formula, case, method, electron affinity (EA) [eV]
rock-salt MgSe(001) surface, 10.9 Å slab, SCAN, 3.01